Calculated properties

At the PET-OMat-S (machine-learned potential) level, IrCoSi₄ in R-3m shows a shear modulus (Hill average) of 46.33 GPa, a Young's modulus (Hill average) of 127.2 GPa, an elastic constant C11 of 223.8 GPa, an elastic constant C12 of 110.7 GPa, an elastic constant C13 of 158.6 GPa and an elastic constant C33 of 214.7 GPa. At the MACE-MPA-0 (machine-learned potential) level, AgCuSnBi in P3m1 shows a volume of 23.1 Å³/atom. At the rev-vdW-DF2 level, WMoS2Te2 in P-6m2 (+1.8% shear strain between [11-20] and [1-100]) shows a mean distance to the nearest neighbour of 2.576 Å, a shortest distance from S to its first shell of neighbours of 2.443 Å and a longest distance from S to its first shell of neighbours of 2.460 Å. According to SevenNet-l3i5 (machine-learned potential), BaAl2TiO6 in P4/mmm has a lowest optical phonon at the zone centre (negative if imaginary) of -376.9 cm⁻¹. According to GGA-PBEsol, AlNbO₄ (aluminum niobate) in P-4m2 (at p = 5 GPa) (remark: doubtful) has a mean electron mass of 0.71 m_e. At the GGA-PBEsol level, AuCuGa₄ in Pmn2₁ shows a calculated band gap of 0.00 eV. At the GGA-PBE level, Ga₃Al₃AsP₅ in P1 (at p = 2 GPa) shows a longest distance from Al to its first shell of neighbours of 2.438 Å and a change in volume of -2.432 %. At the r2SCAN+rVV10 level, PtFeCo₃Ni₃ in P4mm shows a density of states within about 0.2 eV of the Fermi level of 0.895 states/eV per atom, a spin polarisation near the Fermi level of -67.02 % and a largest spin moment on one atom of 2.965 μB.